Within HSE06, the (11-20) surface plane of Zn2GeO4 (zinc orthogermanate) [#148] (O termination above 2 O, from the bulk band edges) is found to have an IP of 9.07 eV.
Within HSE06, the (100) surface plane of HfGe2F8 [#12] (Ge termination above 3 F, from the bulk band edges) is found to have an IP of 8.12 eV.
The (100) surface plane of Sr4Ti3IrO12 [#83] (2 O termination above Sr2Ti2O2, from the bulk band edges) was studied in r2SCAN, where its IP equals 5.32 eV.
The (001) surface plane of BaPt2S3 [#92] (BaS2 (out of BaS3) termination above 2 Pt, from the bulk band edges) was studied in r2SCAN, where its IP equals 3.79 eV.
The (001) surface plane of Ca2InRhO6 [#14] (O termination above O, InRh, O, O and O, from the bulk band edges) was studied in r2SCAN, where its IP equals 5.60 eV.
The (001) surface plane of Ba2MoO5 [#1] (O termination above MoO, from the bulk band edges) was studied in HSE06, where its IP equals 6.67 eV.
The (110) surface plane of Ca5Te3O14 [#64] (Ca termination above a half layer of Ca2O2 and O, from the bulk band edges) was studied in r2SCAN, where its IP equals 5.56 eV.
Within HSE06, the (10-11) surface of Ba4ZrO6 [R-3c] (ending in O over Ba, from the bulk band edges) is found to have an IP of 3.98 eV.
Within HSE06, the (11-1) surface plane of Sr2InTaO6 [#12] (Sr2O2 termination above O, from the bulk band edges) is found to have an IP of 5.27 eV.
Within r2SCAN+rVV10, the (20-1) surface plane of Sn2TeSe3 [#6] (Se termination above Sn and Se, from the bulk band edges) is found to have an IP of 5.67 eV.
Within r2SCAN, the (021) surface of BaSiN2 [Cmce] (ending in SiN2 over Ba, from the bulk band edges) is found to have an IP of 3.85 eV.
Within r2SCAN+rVV10, the (100) surface plane of Si2Se3S [#8] (2 Se termination above 2 Si, from the bulk band edges) is found to have an IP of 5.82 eV.
The (010) surface of 2-MnP4 [P-1] (ending in P over P and Mn, from the bulk band edges) was studied in r2SCAN, where its IP equals 5.33 eV.
The (11-1) surface of TiSi2O6 [C2/c] (ending in O over Si, from the bulk band edges) was studied in r2SCAN, where its IP equals 8.73 eV.
Within r2SCAN, the (100) surface plane of Al2SeO6 [#58] (2 O termination above O, from the bulk band edges) is found to have an IP of 8.47 eV.
Within r2SCAN, the (110) surface plane of Cu2InO4 [#88] (O termination above In, from the bulk band edges) is found to have an IP of 6.17 eV.
Within r2SCAN+rVV10, the (101) surface plane of Ga2SiTe [#122] (a half layer of Ga termination above Te, from the bulk band edges) is found to have an IP of 4.75 eV.
The (110) surface plane of AgMg2AlS4 [#121] (AgAlS2 termination above S, from the bulk band edges) was studied in r2SCAN, where its IP equals 6.45 eV.
The (1-11) surface plane of C20H24N2O14Rb2 [#2] (H (out of HO2) termination above a half layer of H, HO, HO, 2 O (out of HO2) and H, from the bulk band edges) was studied in r2SCAN+rVV10, where its IP equals 5.67 eV.
Within HSE06, the (11-20) surface plane of hexagonal antiperovskite Ba3BiN (Ba termination above BaBiN, from the bulk band edges) is found to have an IP of 2.22 eV.
The (11-20) surface plane of Na2O2 (disodium peroxide) [#189] (Na termination above 2 Na and 6 O, from the bulk band edges) was studied in r2SCAN, where its IP equals 2.11 eV.
The (110) surface plane of Rb2HgO2 [#139] (Rb2HgO2 termination above Rb2HgO2, from the bulk band edges) was studied in r2SCAN, where its IP equals 4.15 eV.
Within r2SCAN, the (010) surface plane of RbLiF2 [#15] (2 Rb termination above F, from the bulk band edges) is found to have an IP of 6.44 eV.
The (0001) surface plane of BaZrV2O8 [#164] (a half layer of Ba termination above O, from the bulk band edges) was studied in HSE06, where its IP equals 6.60 eV.